When the (11-20) surface of NiCu3 in P-6m2 (6.2 Å film) is calculated with HSE06 (remark: doubtful: the cells may be in different spin or electronic states, so their differences needn't come from the stated change), the net spin moment is 0.24 μB/atom.

When a (100) slab of monoclinic Fe5Ga in C2/m, no. 12 (3.4 Å film) is calculated with r²SCAN+SOC, the net spin moment is 2.44 μB/atom.